Computed values

With r²SCAN, we obtain for a Zn atom (bonded to 4 O; 3.34 Å from the defect) at an O vacancy (charge 0; the missing O was bonded to 1 Ga and 2 Zn; nearest metals Zn at 1.6 Å, Zn at 1.6 Å, Ga at 1.6 Å, Zn at 3.3 Å and Zn at 3.4 Å) in amorphous Ga-Zn-O with Ga:Zn = 1:2 (remark: not checked against measurements; a learned potential made the glass; with the core hole its sign may differ) an initial-state Zn 1s binding-energy shift (relative to its element's mean in the defect-free film) of -0.22 eV and an initial-state Zn 1s binding-energy shift (relative to the same atom without the defect) of 0.00 eV.